1. AlP(110) with a Ru2Si overlayer: r²SCAN with HSE06 band edges (remark: this method failed a lab check: a barrier's change between two contacts on one III–V crystal; this method failed a lab check: a barrier's change between two nitrides or other such compounds on Si or Ge) electron barrier 0.535 eV, hole barrier 1.72 eV
2. MoSi2 on CdS(0001): r²SCAN with HSE06 band edges (remark: this method failed a lab check: a barrier's change between two contacts on one III–V crystal; this method failed a lab check: a barrier's change between two nitrides or other such compounds on Si or Ge) electron barrier -0.331 eV, hole barrier 2.49 eV
3. Fm-3m TiN(100) on P42/ncm AuBr(001): r²SCAN+rVV10 with HSE06 band edges (remark: this method failed a lab check: a barrier's change between two metals on one substrate) electron barrier 0.636 eV, hole barrier 1.87 eV
4. Cmcm ScGe(010) on Pm-3m SrTiO3(100): r²SCAN+rVV10 with HSE06 band edges (remark: this method failed a lab check: a barrier's change between two metals on one substrate) electron barrier 0.162 eV, hole barrier 3.17 eV
5. Cu2GeTe3(010) on top of AlAs(100): r²SCAN+rVV10 with HSE06 band edges (remark: this method failed a lab check: a barrier's change between two metals on one substrate) electron barrier 0.941 eV, hole barrier 1.04 eV
6. Rh(100) on top of AlInAs2(001) [zincblende (100)]: r²SCAN+rVV10 with HSE06 band edges (remark: this method failed a lab check: a barrier's change between two metals on one substrate) electron barrier 0.574 eV, hole barrier 0.824 eV
7. Mo3B2(100) on top of BaMg2As2(10-11): r²SCAN+rVV10 with HSE06 band edges (remark: this method failed a lab check: a barrier's change between two metals on one substrate) electron barrier 0.258 eV, hole barrier 1.32 eV
8. NbGa3(001) on top of CaF2(110): r²SCAN+rVV10 with HSE06 band edges (remark: this method failed a lab check: a barrier's change between two metals on one substrate) electron barrier 3.42 eV, hole barrier 6.08 eV
9. Si(111) with a NiGe overlayer: r²SCAN with HSE06 band edges electron barrier 0.482 eV, hole barrier 0.637 eV
10. Pm-3m TiRu(110) on Pnma CaTiO3(001), fit 2: r²SCAN+rVV10 with HSE06 band edges (remark: this method failed a lab check: a barrier's change between two metals on one substrate) electron barrier 0.232 eV, hole barrier 3.69 eV
11. MnBi(10-10) on top of Ca2Si(011): r²SCAN+rVV10 with HSE06 band edges (remark: this method failed a lab check: a barrier's change between two metals on one substrate) electron barrier 0.573 eV, hole barrier 0.103 eV
12. BaPd(010) on top of InGaAs2(100) [zincblende (110)]: r²SCAN+rVV10 with HSE06 band edges (remark: this method failed a lab check: a barrier's change between two metals on one substrate) electron barrier -0.0588 eV, hole barrier 0.618 eV
13. Al(110) on top of BaAgP(10-12), coincidence cell 3: r²SCAN+rVV10 with HSE06 band edges (remark: this method failed a lab check: a barrier's change between two metals on one substrate) electron barrier 0.536 eV, hole barrier 0.198 eV
14. MnPt(101) on top of Sr3V2O8(0001): r²SCAN+rVV10 with HSE06 band edges (remark: this method failed a lab check: a barrier's change between two metals on one substrate) electron barrier 0.929 eV, hole barrier 4.30 eV
15. NiAl(111) on top of K2Pt(111): r²SCAN+rVV10 with HSE06 band edges (remark: this method failed a lab check: a barrier's change between two metals on one substrate) electron barrier 0.000637 eV, hole barrier 1.82 eV
16. Pm-3m ScRh3(110) on I-42d CuAlS2(101): r²SCAN+rVV10 with HSE06 band edges (remark: this method failed a lab check: a barrier's change between two metals on one substrate) electron barrier 1.73 eV, hole barrier 1.40 eV
17. Ag(111) on top of Ba2ZnO3(010), coincidence cell 2: r²SCAN+rVV10 with HSE06 band edges (remark: this method failed a lab check: a barrier's change between two metals on one substrate) electron barrier 3.18 eV, hole barrier 1.29 eV
18. Fm-3m Ag(110) on R-3m KTbS2(10-14): r²SCAN+rVV10 with HSE06 band edges (remark: this method failed a lab check: a barrier's change between two metals on one substrate; 4f levels left out) electron barrier 0.743 eV, hole barrier 2.40 eV
19. Ni3Sn4(100) on top of BaCu2S2(100): r²SCAN+rVV10 with HSE06 band edges (remark: this method failed a lab check: a barrier's change between two metals on one substrate) electron barrier 1.43 eV, hole barrier 0.598 eV
20. Ba2Nb5O9(001) on top of K2MgH4(001), coincidence cell 2: r²SCAN+rVV10 with HSE06 band edges (remark: this method failed a lab check: a barrier's change between two metals on one substrate) electron barrier 1.51 eV, hole barrier 3.09 eV
21. Pm-3m YMg(110) on Cm InGa3N4(010) [wurtzite (11-20)]: r²SCAN+rVV10 with HSE06 band edges (remark: this method failed a lab check: a barrier's change between two metals on one substrate) electron barrier 0.288 eV, hole barrier 1.90 eV
22. TiGa3(101) on top of Rb2S(111), coincidence cell 2: r²SCAN+rVV10 with HSE06 band edges (remark: this method failed a lab check: a barrier's change between two metals on one substrate) electron barrier 0.706 eV, hole barrier 2.25 eV
23. monolayer phosphorene on W(100): r²SCAN+rVV10 with HSE06 band edges (remark: the sheet didn't stay whole; this method failed a lab check: a barrier's change between two contacts, against spectra) electron barrier 0.736 eV, hole barrier 0.781 eV
24. Ni(111)/Ta2O5(100): r²SCAN+rVV10 with HSE06 band edges electron barrier 1.02 eV
25. Al(100) on top of Ag2O3(010): r²SCAN+rVV10 with HSE06 band edges (remark: this method failed a lab check: a barrier's change between two metals on one substrate) electron barrier 0.244 eV, hole barrier 1.46 eV
26. Au(111)/1L-MoSe2 contact: r²SCAN+rVV10 with HSE06 band edges (remark: this method failed a lab check: a barrier's change between two contacts, against spectra) electron barrier 0.737 eV, hole barrier 1.07 eV
27. Pb(110) on top of Ca3VN3(100): r²SCAN+rVV10 with HSE06 band edges (remark: this method failed a lab check: a barrier's change between two metals on one substrate) electron barrier 1.15 eV, hole barrier 0.762 eV
28. Al(111) on top of BaGeF6(11-20): r²SCAN+rVV10 with HSE06 band edges (remark: this method failed a lab check: a barrier's change between two metals on one substrate) electron barrier 1.78 eV, hole barrier 6.78 eV
29. VS2/1L-α-In2Se3 (octahedral In down) contact: r²SCAN+rVV10 with HSE06 band edges (remark: this method failed a lab check: a barrier's change between two contacts, against spectra) electron barrier 0.206 eV, hole barrier 1.33 eV
30. P4/mmm MnPt(001) on Fm-3m Rb2Se(111): r²SCAN+rVV10 with HSE06 band edges (remark: this method failed a lab check: a barrier's change between two metals on one substrate) electron barrier 0.201 eV, hole barrier 2.43 eV
31. NiAl(110) on top of ZrSe2(0001): r²SCAN+rVV10 with HSE06 band edges (remark: this method failed a lab check: a barrier's change between two metals on one substrate) electron barrier 0.129 eV, hole barrier 0.717 eV
32. Ir(111) on HfGeO4(001) (scheelite structure): r²SCAN+rVV10 with HSE06 band edges electron barrier 2.63 eV